| compound | symmetry | system | functional | remark | result |
|---|---|---|---|---|---|
| fully H-covered 4H-SiC(0001) with one adatom on each top Si site | - | reaction RuO4 → RuO3(H)* + O(H)* (in which its Ru-O bond parts, with what it took from the surface in brackets), in-plane cell area 0.98 nm² | HSE06-D3(BJ)//r2SCAN+rVV10 with a ωB97M-V cluster correction | r2SCAN+rVV10 missed its lab check on barriers; on the hexagonally stacked one of this polytype's two terraces | transition-state energy (relative to the separated reactants) 0.25 eV; largest barrier from a minimum on the path itself 2.03 eV |
| Sr-doped 180° (010) domain wall (Sr on the Hf site) in the polar orthorhombic Pca2_1 phase of HfO₂ | - | no sign change of the tetragonal X_2⁻ mode, polar layers in register, net charge -2, defect at fractional position (0, 0, 0) of the nonpolar parent, wall area 53 Å² per defect | r2SCAN on r2SCAN+rVV10 geometries | not checked against measurements; the wall slides freely from some places; uncorrected for its images' field, which can attract the wall | binding energy to the wall (positive if they attract) 0.176 eV |
| gas-phase dissociative ionization e⁻ + TiCl(OMe) → TiCl⁺ + OCH3 + 2 e⁻ | - | - | r2SCAN-D4//ωB97X-D3(BJ) | not checked against measurements | thermochemical threshold energy at 0 K 11.86 eV |
| amorphous InGaZnO4 of low density (5.53 g/cm³) | - | In atom (bonded to 5 O; 2.46 Å from the defect) at an O vacancy (charge +2; the missing O was bonded to 1 In, 1 Ga and 2 Zn; nearest metals Ga at 2.4 Å, In at 2.5 Å, Zn at 2.5 Å, Zn at 2.8 Å and Ga at 3.2 Å) | r2SCAN | such values missed their lab check, which had only other elements; a learned potential made the glass | quadrupole coupling C_Q of ¹¹⁵In -382 MHz; field-gradient asymmetry η 0.67 |
| TaN(001)/m-HfO₂(001)/TaN(001) stack | - | O atom (bonded to 2 Hf at 1.91 to 1.94 Å with an angle of 134°; 3.2 Å into the monoclinic HfO2(001) from the electrode's outer plane) in a stack | r2SCAN ΔSCF | atoms' shifts narrowly missed their lab check; one small model of the interface; the stack has a lower, rebuilt form; the shift's zero is unsure by a few tenths of an eV | core-level O 1s binding-energy shift (relative to the mean line 3 to 5.5 Å from the metal in the monoclinic HfO2(001)) -0.74 eV |
| amorphous phase of In-Ga-Zn-O with 10:1:1 cation stoichiometry | - | In atom (bonded to 6 O; 3.73 Å from the defect) at an O vacancy holding one H (charge +1; as H on metal; the missing O was bonded to 4 In; nearest metals In at 2.2 Å, In at 2.2 Å, In at 2.3 Å, In at 2.3 Å and In at 3.4 Å) | r2SCAN | not checked against measurements; a learned potential made the glass; without the cell's charged background, about 0.2 eV higher per unit of positive charge; with the core hole its sign may differ | initial-state In 1s binding-energy shift (relative to its element's mean in the defect-free film) -0.24 eV; initial-state In 1s binding-energy shift (relative to the same atom without the defect) 0.31 eV |
| TaC/AlN/TaC stack in short circuit ((0001)-oriented wurtzite film, Ta-terminated (111) electrodes) | - | thickness 8 cation planes, B1-TaC strained in plane to the ferroelectric, atomically sharp interfaces, monodomain | TASK on r2SCAN+rVV10 geometries | the same calculation in HSE06 missed its lab check | electron barrier (interface that the polarization points away from) 3.41 eV; electron barrier (interface that the polarization points toward) 2.47 eV; hole barrier (interface that the polarization points away from) 2.58 eV; hole barrier (interface that the polarization points toward) 3.52 eV |
| dangling bond on an N atom bonded to two Si and one Ga, near Si₃N₄/polar-Al₀.₂₅Ga₀.₇₅N interfaces | - | 1.1 Å into the amorphous Si3N4 from interface 1, the metal face, (0001), of Al0.25Ga0.75N against Si3N4 | HSE06 | one site in one model | net spin moment (charge state -1) 0.00 μB; length of the N atom's shortest bond, to Si (charge state -1) 1.729 Å; intrinsic atomic orbital (IAO) charge of the N atom (charge state -1) -1.08 e |
| gas-phase dissociative electron attachment e⁻ + AlH3(SMe2) → AlH2(SMe2) + H⁻ | - | - | PBE0-D3(BJ)//ωB97X-D3(BJ) | not checked against measurements | thermochemical threshold energy at 0 K 2.86 eV |
| gas-phase dissociative ionization e⁻ + HfCl4(PMe3) → HfCl3(PMe3) + Cl⁺ + 2 e⁻ | - | - | PBE0-D3(BJ)//ωB97X-D3(BJ) | not checked against measurements | thermochemical threshold energy at 0 K 17.99 eV |
| Nb(110) with a terrace F coverage of 0.8 nm⁻² | - | etch step *NbF4 + *F → NbF5(g) (the Nb is an adatom, and takes F from the terrace), 1.23 nm² slab cell | r2SCAN+rVV10 | not checked against measurements; other bonds change too | reaction energy (to the separated products) 4.11 eV; reaction energy (to the adsorbed products, before desorption) 0.28 eV; desorption energy of the gaseous product 3.83 eV |
| bare RuAl(110) | - | O atom (bonded to S, and to Ru of the surface) of intact adsorbed SOCl2, coverage 1.00 per nm² | RPBE ΔSCF on r2SCAN+rVV10 geometries | its lab check passed, but had no case like this; partly dissociated, with a bond stretched by over 18%; at best metastable, as a reacted form is lower | core-level O 1s binding energy (from the Fermi level, calibrated to one measured line) 530.86 eV |
| vacuum-separated ZrO₂ (100) slab containing 6 cation layers and constructed from the monoclinic structure (space group P21/c) | - | NH groups replacing surface oxygen one for one, 2 per 28 Å² on each face | r2SCAN+rVV10 | not checked against measurements | surface stress along the cell's 5.23 Å edge (positive if tensile) -0.79 N/m; surface stress perpendicular to the cell's 5.23 Å edge (positive if tensile) -1.40 N/m; magnitude of the shear surface stress along the cell's 5.23 Å edge 0.76 N/m |
| gas-phase reaction TaCl4(StBu) → TaCl4(SH) + Me2C=CH2 | - | - | CCSD(T)//PBE0-D3(BJ) | not checked against measurements | reaction enthalpy at 298 K 73.4 kJ/mol |
| SiMe3(NEt2) adsorbed on bare RuO2(110) | - | coverage 0.85 per nm², reacted: split into SiC6H16N (on O) and CH3 (on Ru), 1 Si-C bond opened | rev-vdW-DF2 | the same calculation in r2SCAN+rVV10 missed its lab check; other products may be lower | reactive adsorption energy from the gas (negative if exothermic) -2.67 eV |
| Al(Me-amd)(CH3)2 adsorbed on Cu(111) | - | Me-amd: N,N'-dimethylacetamidinate | rev-vdW-DF2 | this method missed its lab check on binding energies | harmonic free energy of adsorption at 10 Pa (200 °C) 0.67 eV; harmonic free energy of adsorption at 10 Pa (300 °C) 1.01 eV; harmonic free energy of adsorption at 10 Pa (400 °C) 1.33 eV |
| Cl atom loss from gaseous GeCl₃(OAc) to form GeCl₂(OAc) | - | - | PBE0-D3(BJ)//ωB97X-D3(BJ) | not checked against measurements | bond dissociation energy at 0 K 3.70 eV |
| freestanding (010)-oriented Hf₀.₅Zr₀.₅O₂ thin film 8 cation layers thick, cut from the ferroelectric orthorhombic Pca2_1 phase | - | P ∥ c, alternating Hf/Zr planes, 2 H₂O(ads)/27 Å² on each face | r2SCAN+rVV10 | not checked against measurements; sensitive to the arrangement of H | magnitude of the difference between its faces' vacuum levels 0.00 eV; change in ionisation energy from the bare film (from the bulk band edge, mean of both faces) -0.69 eV |
| (CH₃)₃CNH₂ on Mo(321) | - | - | detailed balance with unit sticking on RPBE//rev-vdW-DF2 | the same calculation in rev-vdW-DF2 missed its lab check on binding energies | log10 of the desorption rate constant in s⁻¹ (200 °C) 11.6; log10 of the desorption rate constant in s⁻¹ (300 °C) 12.6; log10 of the desorption rate constant in s⁻¹ (400 °C) 13.3 |
| (Na, Y)-codoped w-ZnO with Na on 4.17% and Y on 4.17% of cation sites | - | no applied stress, one SQS realization with cell contents Zn₄₄Na₂Y₂O₄₈ | r2SCAN | not checked against measurements | static permittivity perpendicular to c (at fixed strain) 8.75; static permittivity along c (at fixed strain) 10.25 |
| interstitial O in amorphous Ga2O3 | - | at a site where it rests at charge 0 as a peroxide ion, with O bonded to Ga at 1.93 Å, Ga at 1.96 Å, and O bonded to Ga at 2.03 Å, Ga at 2.12 Å | r2SCAN | a learned potential made the glass; not checked against measurements, and a related check on crystals missed; a single hole may be bound too weakly; one site in one model; a lower form of another sort isn't counted | transition level below conduction band (0/-1) 1.23 eV; transition level below conduction band (-1/-2) 1.91 eV; transition level above valence band (0/-1) 1.06 eV; transition level above valence band (-1/-2) 0.38 eV |
| amorphous In-Ga mixed oxide with a molar In-to-Ga ratio of 1:1 | - | In atom (bonded to 5 O; 3.90 Å from the defect) at an O vacancy holding one H (charge +1; as H on metal; the missing O was bonded to 1 In and 3 Ga; nearest metals Ga at 1.8 Å, In at 2.0 Å, Ga at 2.5 Å, Ga at 2.7 Å and Ga at 3.0 Å) | HSE06 on r2SCAN geometries | such values missed their lab check, which had only other elements; a learned potential made the glass | quadrupole coupling C_Q of ¹¹⁵In 189 MHz |
| gas-phase reaction Al(N(CH3)2)F2 → Al(CH3NCH2)F + HF | - | - | ωB97M-V//PBE0-D3(BJ) | not checked against measurements | reaction enthalpy at 298 K 355.5 kJ/mol |
| gas-phase reaction GeMe(NMe2)3 → GeMe(NMe2)2 + NMe2 | - | - | a collision-limit estimate on r2SCAN-D4//PBE0-D3(BJ) | not checked against measurements | log10 of an upper bound on the high-pressure rate constant in s⁻¹ (200 °C) -9.1; log10 of an upper bound on the high-pressure rate constant in s⁻¹ (300 °C) -3.9; log10 of an upper bound on the high-pressure rate constant in s⁻¹ (400 °C) -0.3 |
| amorphous phase of In-Ga-Zn-O with 3:2:1 cation stoichiometry | - | O atom (bonded to 3 In and 1 Ga at 1.87 to 2.27 Å), undefected host, quenched structure no. 1 | r2SCAN with semicore states | such values missed their lab check; a learned potential made the glass; the sign means little, as η is near 1 | quadrupole coupling C_Q of ¹⁷O -3.30 MHz |
| hexagonal wurtzite Al₀.₇₅Sc₀.₂₅N with a cation-site Si fraction of 8.33% and an anion-site C fraction of 8.33% | - | fully relaxed, single Al₃₂Sc₁₂Si₄C₄N₄₄ SQS, single domain | PBEsol | the same calculation in r2SCAN+rVV10 missed its lab check | piezoelectric constant d33 19.6 pm/V; piezoelectric constant d31 -6.9 pm/V; piezoelectric constant d15 -2.5 pm/V; piezoelectric constant d33,f of a clamped film (along c) 11.64 pm/V |
| ZrO₂ in the tetragonal P42/nmc structure with Ba replacing 6.25% of the cations, charge-balanced by vacancies on 3.12% of the O sites | - | -2% biaxial strain relative to the polar phase's (001) plane, lowest-energy orientation for this phase, one Zr₃₀Ba₂O₆₂ SQS cell | LDA | the same calculation in r2SCAN+rVV10 missed its lab check; the tetragonal cell is distorted, and is tetragonal only on average | mean static permittivity (at fixed strain) 35.4; static permittivity normal to the film (at fixed strain, with its fourfold axis along the film's normal) 27.2; lowest principal static permittivity (at fixed strain) 27.1; middle principal static permittivity (at fixed strain) 35.8; highest principal static permittivity (at fixed strain) 43.3 |
| F/NH-terminated a-Si₃N₄ (4.3 F/nm², 4.3 NH/nm²) | - | etch step (*N)2SiF2 + HF(g) + HF(g) → (*N)SiF3 + *NH + HF(g) (HF breaking the Si-N back bond, with a second HF as the proton's relay; once the site has reacted with 1 HF), Si site with initial bond lengths Si-F 1.58, 1.58 Å and Si-N 1.72, 1.74 Å, breaking the 1.72 Å bond, 1.16 nm² cell | r2SCAN+rVV10 | not checked against measurements; its edge-sharing tetrahedra may be unusually reactive; one patch of a glass that a learned potential made; one site of one small amorphous model; the surface is metastable, as it has a lower form | reaction energy (from the separated reactants to the separated products) -1.09 eV; reaction energy (from the separated reactants to the adsorbed products, before desorption) -1.88 eV |
| Pd₂Si | #189 | antisite disorder, LRO parameter 0.90, ordered = 1, random = 0 | PBEsol | a cell changed shape, which a film might not allow | density 9.48 g/cm³; volume change from the perfect crystal with as many sites (uncertain by 0.5 points or more) 1.3 % |
| SiMe3(NMe2) adsorbed on Si(100)-(2×1), with one H on each dimer atom | - | adsorbed without dissociation, 0.85/nm² | r2SCAN+rVV10 | - | deformation energy of the surface 0.00 eV; deformation energy of the adsorbate 0.03 eV; interaction energy of the deformed adsorbate and surface -0.47 eV; nonlocal dispersion term of the adsorption energy -0.35 eV |
| dissociative attachment process e + TeO₃ → O⁻ + TeO₂ in the gas phase | - | - | B2GP-PLYP-D3(BJ)//ωB97X-D3(BJ) | not checked against measurements | thermochemical threshold energy at 0 K 0.35 eV |
| Ta(N(CH3)2)2 adsorbed on Si-terminated TaSi2(10-12) | - | - | r2SCAN+rVV10//rev-vdW-DF2 | the same calculation in rev-vdW-DF2 missed its lab check | formation energy (against Ta(s), CH4(g), NH3(g) and H2(g)) 1.79 eV |